Within PBEsol, asymmetric CSL grain boundary in bcc Mo (Σ = 27, 35.4°, (1 -4 1)/(-11 -4 5)) with an O interstitial (rank 8 among 87 sites, lowest MLIP energy first, solute density 0.79 nm⁻²) (remark: not checked against measurements) is found to have an E_seg relative to the most stable site in bulk Mo (negative if bound) of -2.46 eV.